Within TASK, a near-interface Si vacancy, SiO2 on the polar faces of 4H SiC, model no. 3 (3.2 Å into 4H-SiC from interface 1 (Si face, (0001), 4H-SiC/SiO2), site bonded to 4 C) (remark: one site in one model; the defect moves or rebonds away from this site; the same calculation in HSE06 missed its lab check) is found to have an ε(+2/+1) − E_VBM, 4H-SiC of 0.84 eV.
a Si dangling bond (backed by three C) with added SH near the interface of Al2O3 on 4H-SiC(0001) (0.9 Å deep in 4H-SiC, interface 1, Si-face (0001) 4H-SiC/Al2O3) was studied in TASK (remark: one site in one model; a metastable level in HSE06; a lower structure may be missing; the passivant also bonds to other atoms; the passivant doesn't stay bonded at the defect; the defect moves or rebonds away from this site; its depth differs with its charge; the same calculation in HSE06 missed its lab check), where its ε(+2/+1) − E_VBM, 4H-SiC equals 0.10 eV.